DFT results

GGA-PBE gives α-tantalum a density of electronic states g(E) within roughly 0.2 eV on either side of the Fermi level of 1.341 states/eV per atom, an average vF of 5.924 10⁵ m/s, a shear modulus (VRH average) of 66.32 GPa, a Young's modulus (Voigt–Reuss–Hill average) of 179.5 GPa, an elastic tensor component C11 of 275.0 GPa and an elastic tensor component C12 of 168.4 GPa. Measurements on it find a shear modulus of 70 GPa, a Young's modulus of 186 GPa (body-centered cubic, 298 K), a C11 of 266.8 GPa (bcc, single crystal, 300 K) and a C12 of 160.8 GPa (single crystal, 300 K).
GGA-PBE gives LuPtSn2 (space group P4/mmm) a density of electronic states g(E) within roughly 0.2 eV on either side of the Fermi level of 0.451 states/eV per atom and an average vF of 7.055 10⁵ m/s.
WC predicts that L11 NiCu (space group R-3m) (remark: doubtful) has a density of electronic states g(E) within roughly 0.2 eV on either side of the Fermi level of 0.841 states/eV per atom and a spin polarization near the Fermi level of -27.84 %.
LDA gives Li2ZrMoO4 (space group P-6m2) a density of electronic states g(E) within roughly 0.2 eV on either side of the Fermi level of 0.651 states/eV per atom.
WC predicts that delta-AuSn (space group P63/mmc) (+2% uniaxial strain along [11-20]) has a density of electronic states g(E) within roughly 0.2 eV on either side of the Fermi level of 0.328 states/eV per atom and an average vF of 11.46 10⁵ m/s.
r2SCAN+rVV10 predicts that Ni2Cu3Al3 (space group C2/m) (+3% biaxial strain in the (010) plane, other dimensions held) has a density of electronic states g(E) within roughly 0.2 eV on either side of the Fermi level of 0.341 states/eV per atom.
r²SCAN gives Ta3S4 (space group C2/m) (-1% uniaxial strain along [100]) a density of electronic states g(E) within roughly 0.2 eV on either side of the Fermi level of 0.409 states/eV per atom.
GGA-PBEsol predicts that Pb2SbVO6 (space group Amm2) has a density of electronic states g(E) within roughly 0.2 eV on either side of the Fermi level of 0.300 states/eV per atom, a spin polarization near the Fermi level of 83.86 % and a largest single-site spin moment (m_max) of 1.371 μB.
GGA-PBE predicts that Ru (ruthenium) (at 6 GPa) has a density of electronic states g(E) within roughly 0.2 eV on either side of the Fermi level of 0.779 states/eV per atom and an average vF of 6.696 10⁵ m/s.
LDA gives tetragonal palladium(II) fluoride a density of electronic states g(E) within roughly 0.2 eV on either side of the Fermi level of 0.763 states/eV per atom.
GGA-PBEsol predicts that YbMn2Sb2 (space group P-3m1) (-1% biaxial strain in the (0001) plane) (remark: doubtful) has a density of electronic states g(E) within roughly 0.2 eV on either side of the Fermi level of 0.341 states/eV per atom.
LDA gives AuAg3In2 (space group P-6m2) (+3.6% biaxial strain in the (0001) plane) a density of electronic states g(E) within roughly 0.2 eV on either side of the Fermi level of 0.238 states/eV per atom.